Al4InBAs6 (No. 156) | r²SCAN | lowest optical phonon at the zone centre (negative if imaginary): 38.10 cm⁻¹
RuLaBa2O6 (No. 148) | r²SCAN (remark: not the ground state; doubtful: two programs disagree under PBEsol) | lowest optical phonon at the zone centre (negative if imaginary): 37.46 cm⁻¹
PtBa3O4 (No. 139) | r²SCAN | lowest optical phonon at the zone centre (negative if imaginary): 22.55 cm⁻¹
LuKCs2Cl6 (No. 225) | GGA-PBEsol | lowest optical phonon at the zone centre (negative if imaginary): -42.61 cm⁻¹ | mean electronic relative permittivity: 2.696 | long-wavelength refractive index (mean over directions): 1.642 | birefringence (extraordinary less ordinary index): 0.000